HSE06 hybrid DFT run on cubic Hf3GaC in Pm-3m (remark: without LO-TO splitting) finished: highest phonon wavenumber at q = 0 (without LO–TO splitting) = 622 cm^-1
DFT-LDA run on trigonal ordered CdS0.5Se0.25Te0.25 in P3m1 (remark: without LO-TO splitting) finished: highest phonon wavenumber at q = 0 (without LO–TO splitting) = 291 cm^-1
HSE06 hybrid DFT run on rhombohedral Ag6Pd in R-3 (remark: without LO-TO splitting) finished: highest phonon wavenumber at q = 0 (without LO–TO splitting) = 154 cm^-1
MACE-MPA-0 (machine-learned potential) run on TiMoMn4 in F-43m (remark: without LO-TO splitting) finished: highest phonon wavenumber at q = 0 (without LO–TO splitting) = 282 cm^-1
MEAM (force field) run on monoclinic MnCo2Ni8 in C2/m (remark: without LO-TO splitting) finished: highest phonon wavenumber at q = 0 (without LO–TO splitting) = 310 cm^-1
MACE-MPA-0 (machine-learned potential) run on monoclinic Pt2NiAgCo8 in P2/m (remark: without LO-TO splitting) finished: highest phonon wavenumber at q = 0 (without LO–TO splitting) = 245 cm^-1
rVV10 run on monoclinic C7H4I2Se in P21/m (remark: without LO-TO splitting) finished: highest phonon wavenumber at q = 0 (without LO–TO splitting) = 3082 cm^-1
GGA-PBEsol run on cubic Rh7Au in Fm-3m (remark: without LO-TO splitting) finished: highest phonon wavenumber at q = 0 (without LO–TO splitting) = 245 cm^-1
GGA-PBEsol run on cubic Laves phase YCo2 (remark: without LO-TO splitting) finished: highest phonon wavenumber at q = 0 (without LO–TO splitting) = 250 cm^-1
GGA-PBEsol run on cubic ordered Cs3Ta0.5Nb0.5S4 in P-43m (remark: without LO-TO splitting) finished: highest phonon wavenumber at q = 0 (without LO–TO splitting) = 423 cm^-1
HSE06 hybrid DFT run on Ba2TlSbO6 in R-3 (remark: without LO-TO splitting) finished: highest phonon wavenumber at q = 0 (without LO–TO splitting) = 727 cm^-1
PET-OMat-S (machine-learned potential) run on rhombohedral IrNi3Ag4 in R3m (remark: without LO-TO splitting) finished: highest phonon wavenumber at q = 0 (without LO–TO splitting) = 257 cm^-1
PET-MAD-S 1.6 (machine-learned potential) run on rhombohedral Mg2CdHg4Te7 in R3m (remark: without LO-TO splitting) finished: highest phonon wavenumber at q = 0 (without LO–TO splitting) = 268 cm^-1
MACE-MPA-0 (machine-learned potential) run on tetragonal Lu2Ge2O7 (remark: without LO-TO splitting) finished: highest phonon wavenumber at q = 0 (without LO–TO splitting) = 830 cm^-1
HSE06 hybrid DFT run on orthorhombic RhInCu2 in Pmm2 (remark: without LO-TO splitting) finished: highest phonon wavenumber at q = 0 (without LO–TO splitting) = 230 cm^-1
SevenNet-0 (machine-learned potential) run on hexagonal BaCo4O7 in P63/m (remark: not the ground state; without LO-TO splitting) finished: highest phonon wavenumber at q = 0 (without LO–TO splitting) = 452 cm^-1